Calculated properties

crystal  system  method  remark  ΔE$_{B}$(In 3d5/2) relative to the substrate line [eV]  initial-state contribution to the In 3d5/2 core-level shift relative to the substrate peak [eV]  In 3d5/2 XPS shift due to final-state effects, measured from the substrate's own peak [eV]
bare a-InGaZnO$_{4}$ surface  In atom (bonded to 3 N, and to 2 O of the surface) of intact adsorbed In(NMe2)3, coverage 0.86 × 10¹⁴ cm⁻²  r2SCAN ΔSCF on r2SCAN+rVV10 geometries  its lab check passed, but had no case like this; one small patch, and a learned potential made the glass  0.32  0.47  -0.15